Calculated properties

| Compound | Symmetry | System | Method | Remark | Result |
|---|---|---|---|---|---|
| GeSb₂Se₄ | R3m, No. 160 | - | LDA | doubtful: the gap is so narrow that the bands may be inverted | direction-averaged hole mass m_h (harmonic mean) 0.183 m_0 |
| Mg₄ZnCdO₆ | C2/m, No. 12 | - | PBEsol | doubtful | direction-averaged hole mass m_h (harmonic mean) 1.429 m_0 |
| ordered GaSe₀.₇₅S₀.₂₅ | Cm, No. 8 | two-dimensional (2D) nanosheet, 2 layers | LDA | - | direction-averaged hole mass m_h (harmonic mean) 2.499 m_0 |
| Ga₄AlP₂N₃ | Cm, No. 8 | - | r2SCAN | - | direction-averaged hole mass m_h (harmonic mean) 0.425 m_0 |
| SnSSe | - | two-dimensional (2D) nanosheet | r2SCAN | - | direction-averaged hole mass m_h (harmonic mean) 0.396 m_0; average in-plane Young's modulus Y_2D 68.51 N/m |
| Cs2SnBrClI4 | I4mm | - | PBE | doubtful: the gap is so narrow that the bands may be inverted | direction-averaged hole mass m_h (harmonic mean) 0.848 m_0 |
| InOBr | Pmmn, No. 59 | two-dimensional (2D) nanosheet, 1 layer | PBE+D3(BJ) | doubtful | direction-averaged hole mass m_h (harmonic mean) 1.321 m_0 |
| Ge2SSe | P21/m | - | LDA | - | direction-averaged hole mass m_h (harmonic mean) 0.458 m_0 |
| MgZnCdO₃ | Cm, No. 8 | - | PBE | - | direction-averaged hole mass m_h (harmonic mean) 0.590 m_0 |
| K2SeS2 | Cmc21 | - | PBEsol | - | direction-averaged hole mass m_h (harmonic mean) 1.315 m_0; Voigt–Reuss–Hill shear modulus 12.75 GPa; isotropic Young's modulus in the Voigt–Reuss–Hill (VRH) scheme 31.58 GPa; frequency of the highest optical mode at Γ in the computed cell 356.8 1/cm; formation energy referenced to the Cmc21 phases of K₂S₃ and K₂Se₃ -5.716 meV per atom; VRH Poisson's ratio 0.239 |
| ordered Cs₀.₅Rb₁.₅Se₃ | Cm, No. 8 | - | PBE | - | direction-averaged hole mass m_h (harmonic mean) 2.123 m_0; formation energy referenced to the Cmc21 phases of Rb₂Se₃ and Cs₂Se₃ -0.362 meV per atom |
| PbHgSe₂ | R3m, No. 160 | - | LDA | - | direction-averaged hole mass m_h (harmonic mean) 0.627 m_0; Voigt–Reuss–Hill shear modulus 8.75 GPa; isotropic Young's modulus in the Voigt–Reuss–Hill (VRH) scheme 23.73 GPa; c11 48.75 GPa; c12 24.84 GPa |
| MnS₂ | P1̄, No. 2 | - | r2SCAN+rVV10 | doubtful: the gap is so narrow that the bands may be inverted | direction-averaged hole mass m_h (harmonic mean) 1.067 m_0 |
| InGa2Se3 | Cm | - | LDA | - | direction-averaged hole mass m_h (harmonic mean) 0.147 m_0 |
| ordered Mo₀.₅W₀.₅O₃ | P4mm, No. 99 | - | r2SCAN | doubtful | direction-averaged hole mass m_h (harmonic mean) 1.648 m_0 |
| PdPt₃Se₄S₄ | P1̄, No. 2 | - | PBEsol | - | direction-averaged hole mass m_h (harmonic mean) 0.690 m_0; formation energy referenced to the P21/c phases of PdSeS and PtSeS 1.635 meV per atom |
| LiCuCl₂ | P3m1, No. 156 | - | PBEsol+D3(BJ) | doubtful | direction-averaged hole mass m_h (harmonic mean) 1.554 m_0 |
| ordered Sc₀.₅Al₀.₂₅In₀.₂₅N | Pmm2, No. 25 | - | r2SCAN+rVV10 | doubtful | direction-averaged hole mass m_h (harmonic mean) 0.580 m_0 |
| Sc₂AsPO₈ | I4̄m2, No. 119 | - | PW91 | - | direction-averaged hole mass m_h (harmonic mean) 2.849 m_0 |
| ScBiO2Se | Cmcm | - | PBEsol | - | direction-averaged hole mass m_h (harmonic mean) 0.455 m_0; frequency of the highest optical mode at Γ in the computed cell 606.9 1/cm |
| ZrSnGe₂O₈ | P1̄, No. 2 | - | vdW-DF-cx | doubtful | direction-averaged hole mass m_h (harmonic mean) 2.931 m_0 |
| BiSbTe₃ | P2/m, No. 10 | two-dimensional (2D) nanosheet, 2 layers | optB88-vdW | - | direction-averaged hole mass m_h (harmonic mean) 0.203 m_0 |
| InGa3Al4P6As2 | Cm | - | mBJ | - | direction-averaged hole mass m_h (harmonic mean) 0.331 m_0 |
| ε-InSe | P6̄m2, No. 187 | two-dimensional (2D) nanosheet, 2 layers | LDA | doubtful | direction-averaged hole mass m_h (harmonic mean) 2.143 m_0 |
| ordered In₀.₇₅Al₀.₂₅As₀.₂₅P₀.₅Sb₀.₂₅ | Ima2, No. 46 | - | r2SCAN | - | direction-averaged hole mass m_h (harmonic mean) 0.140 m_0; formation energy referenced to the Amm2 phases of In₃AlP₃Sb and In₃AlAs₃Sb 2.268 meV per atom |
| BN | Fmm2, No. 42 | two-dimensional (2D) nanosheet, 3 layers | LDA | - | direction-averaged hole mass m_h (harmonic mean) 0.675 m_0 |
| MgScGaO4 | R3m | - | PBEsol | - | direction-averaged hole mass m_h (harmonic mean) 1.436 m_0; Voigt–Reuss–Hill shear modulus 68.57 GPa; isotropic Young's modulus in the Voigt–Reuss–Hill (VRH) scheme 181.0 GPa; c11 265.8 GPa; c12 136.7 GPa |
| KO₄Br | I4₁/a, No. 88 | - | PBEsol | - | direction-averaged hole mass m_h (harmonic mean) 6.734 m_0 |
| orthorhombic V₂O₅ | Pmmn, No. 59 | two-dimensional (2D) nanosheet, 2 layers | PBE+D3(BJ) | doubtful | direction-averaged hole mass m_h (harmonic mean) 4.755 m_0 |
| Sr₃SnHfTiO₉ | Amm2, No. 38 | - | r2SCAN | - | direction-averaged hole mass m_h (harmonic mean) 1.287 m_0 |
| Lu2S3 | R-3c | - | r2SCAN | - | direction-averaged hole mass m_h (harmonic mean) 0.550 m_0 |
| Mg₃Se₂S | Cmc2₁, No. 36 | - | PBEsol | - | direction-averaged hole mass m_h (harmonic mean) 0.585 m_0 |